crystal; space group; system; method; remark; result; experiment
NbPBr; P3m1; at the lattice parameters of NbAsBr; r²SCAN+rVV10; -; "D(E) averaged from about 0.2 eV below to about 0.2 eV above EF 0.961 states/eV per atom; mean Fermi velocity ⟨vF⟩ 2.587 10⁵ m/s"; -
ScPb2TaO6; Pmm2; -; PBE; -; "min. optical phonon freq. at Γ (imag. as negative) -76.76 1/cm; average electronic part of the relative permittivity 6.155"; -
Ba2ZrSnO6; P4/mmm; -; r2SCAN; -; average electron effective mass 0.33 mₑ; -
cuprite copper(I) oxide; -; +1.5% axial strain in the [111] direction; GW (G0W0 from PBE); doubtful: the result may have an error that comes from the set-up or the analysis; computed band-gap energy 1.06 eV; unstrained Cu2O (cuprite, Pn-3m): band gap = 2.17 eV